DFT results

Q: What does mBEEF give for hexagonal AuPd2Y3Mg3 (10-10) (P-62m) (6.4 Å thin film)?
A: The work function is 3.16 eV.

Task: estimate the r2SCAN+rVV10+SOC result for the (100) surface of Au2ZnAl2 (Pmmn) (10.7 Å film).
Answer: work function 4.73 eV

Task: estimate the LDA result for a 2D sheet of monoclinic PtCoSe4 (P2/m) (3 layers thick).
Answer: work function 5.68 eV

Task: estimate the HSE06 result for tetragonal Nb3Si2 (101) (P4/mbm) (10.8 Å thin film).
Answer: work function 3.76 eV

Q: What does GGA-PBEsol give for cubic Al2FeRu (110) (Fm-3m) (8.3 Å thin film)?
A: The work function is 4.77 eV.

Task: estimate the GGA-PBEsol result for monoclinic Zn2Ag2Au3 (001) (C2/m) (12.6 Å thin film).
Answer: work function 4.87 eV

Q: What does HSE06 give for the (11-20) surface of RuNi2Cu2 (R-3m) (7.7 Å film)?
A: The work function is 4.36 eV.

Q: What does GGA-PBEsol give for orthorhombic InCu2Pt3 (010) (Cmmm) (6.0 Å thin film)?
A: The work function is 4.96 eV.